{"formula": "Sc3GaN", "sg": "Pm-3m", "xc": "r²SCAN", "E_f [eV per atom]": -1.3}
{"formula": "primitive tetragonal Rh4HoB4", "xc": "linear response in r²SCAN", "electron-phonon mass enhancement parameter λ": 1.09}
{"formula": "(21-31)-oriented ScY7O12 surface", "sg": "R-3", "xc": "r²SCAN", "surface energy σ [J m⁻²]": 1.4}
{"formula": "GaScO3", "sg": "Pbcn", "xc": "r²SCAN", "magnetic moment [μ_B/atom]": 0.0}
{"formula": "CsZnVO4·H2O", "sg": "P1", "xc": "r²SCAN, static, by perturbation theory", "largest zero-frequency second-harmonic coefficient d for co-polarized fields [pm/V]": 5.94, "static powder d_eff [pm/V]": 3.94}
{"formula": "(210)-oriented GaPdHo surface", "sg": "Pnma", "xc": "r²SCAN", "E_vac − EF [eV]": 3.6}
{"formula": "MgHgO2", "sg": "R-3m", "xc": "r²SCAN", "E_f [eV per atom]": -1.7}
{"formula": "tugarinovite (MoO2)", "case": "(011)-oriented surface", "xc": "r²SCAN", "surface energy σ [J m⁻²]": 1.6}